Calculated properties

| Compound | Symmetry | Case | Method | Remark | Result |
|---|---|---|---|---|---|
| orthorhombic FeRhPdAl | Pmmm, #47 | - | MACE-MPA-0 (machine-learned potential) | not the ground state | lowest optical phonon at the zone centre (negative if imaginary) 75.68 cm⁻¹ |
| CdZn3S3Se | Cm | +1.6% biaxial strain in the (001) plane | r2SCAN | - | static dielectric constant 9 |